First-principles data

formula, case, method, remark, result
"O vacancy with 2 of its neighboring O swapped for 2 N, near the a-Al2O3/a-InGaZn4O7 interface", 0.1 Å into the amorphous Al2O3 from interface 1, r²SCAN, one site in one model; a metastable level in HSE06; the glass itself may hold the carrier; the defect moves or rebonds away from this site; includes a wider rearrangement of the stack; the same calculation in HSE06 missed its lab check, transition level above valence band of amorphous InGaZn4O7 (+1/0) 0.64 eV
silver interstitial close to the amorphous HfO2/amorphous InGaZn4O7 interface, "3.7 Å into the amorphous InGaZn4O7 from interface 2, bonded to 4 O at charge +5, bonded to 3 O + 3 Zn at charge +1", r²SCAN, one site in one model; a metastable level in HSE06; the glass itself may hold the carrier; includes a wider rearrangement of the stack; the defect moves or rebonds away from this site; its depth differs with its charge, transition level above valence band of amorphous InGaZn4O7 (+4/+1) 0.19 eV; transition level above valence band of amorphous InGaZn4O7 (+2/+1) 0.09 eV